Computed values

Crystal	Space group	Case	Theory	Remark	Result
FeCo3Al2	No. 123	copper incorporated on the cobalt sublattice (8-fold site), 1 out of 12	HSEsol	doubtful: the cells may be in different spin or electronic states, so their differences needn't come from the stated change	density of electronic states g(E) within roughly 0.4 eV on either side of the Fermi level 0.226 states/eV per atom; spin polarization P close to the Fermi level 18.06 %; M_tot per cell 24.71 μ_B
Ba2SrRuO6	No. 87	nitrogen incorporated on the oxygen sublattice (6-fold site), 1 out of 24	HSE06	not the ground state	density of electronic states g(E) within roughly 0.4 eV on either side of the Fermi level 0.020 states/eV per atom; M_tot per cell 7 μ_B; maximum local spin moment 1.183 μ_B
Hf3SnN2	No. 194	neutral nitrogen-site vacancy, periodic cell with 36 atoms	HSE12s	-	density of electronic states g(E) within roughly 0.4 eV on either side of the Fermi level 0.262 states/eV per atom
Mg3NbCo8	No. 156	neutral magnesium-site vacancy (next to 12 Co, 1 Mg and 3 Nb), periodic cell with 36 atoms	GGA-PBEsol	-	density of electronic states g(E) within roughly 0.4 eV on either side of the Fermi level 1.185 states/eV per atom; spin polarization P close to the Fermi level -41.02 %; maximum local spin moment 1.332 μ_B